compound; symmetry; system; theory; largest atomic shift in the host crystal [angstrom]
Ba6RhPd2Au; R3; neutral Pd interstitial, 30-atom cell; DFT (r2SCAN); 0.527
PtSn₂TiS₈; P2/m; neutral Ptᵢ, 24-atom supercell; r2SCAN+D3(BJ); 0.524
NiCoCa₂N₂; Pmmm; neutral Heᵢ, 24-atom supercell; DFT (r2SCAN); 0.463
Zn₄S₃Te; Amm2; neutral Znᵢ, 32-atom supercell; hybrid DFT (HSE06); 1.076
Zr₃S; P1; neutral Sᵢ, 32-atom supercell; DFT (r2SCAN); 0.886
Pd₆BaSb₄; P6̄m2; neutral Sb_Pd (6-fold site), 33-atom supercell; DFT (r2SCAN); 0.490
AgZrHf; P4/nmm; neutral Oᵢ, 24-atom supercell; DFT (r2SCAN); 0.043
Ca2IrPt3Si4; P-4m2; neutral N interstitial, 30-atom cell; DFT (r2SCAN); 0.203